Simulation summary

According to r²SCAN, Hf6RuRh5 (Cmmm) has an interband ε2 (0.5 eV) of 56, an interband ε2 (0.75 eV) of 23, an interband ε2 (1 eV) of 12, an interband ε2 (1.25 eV) of 11, an interband ε2 (1.5 eV) of 12 and an interband ε2 (2 eV) of 8.2. According to r2SCAN+rVV10, Tl3(SeH)4 (P-1) has an interband ε2 (3 eV) of 4.1 and an interband ε2 (5 eV) of 6.4. At the r²SCAN level, orthorhombic La7Co2Ag2 (Imm2) shows an interband ε2 (3 eV) of 11 and an interband ε2 (5 eV) of 3.9. According to r2SCAN+rVV10, AgSn2Te4 (R-3m) has an interband ε2 (3 eV) of 20 and an interband ε2 (5 eV) of 5.1.